DFT results

Crystal	Symmetry	System	Method	Specific surface energy [J/m2]
CsAuSi2Br6	Pa-3	(111) surface	r²SCAN	0.14
RbBa₂GeO₄F(1 0 0) surface	I4/mcm	-	r²SCAN	0.67